Simulation summary

HfZrSe4 in P-3m1, no. 164 (biaxial ε∥ = +0.75%, (0001) plane) was studied in PET-OMat-S+D3(BJ) (machine-learned potential), where its strain energy equals 1.157 meV/atom and its avg. in-plane stress (+ = tension) equals 0.999 GPa.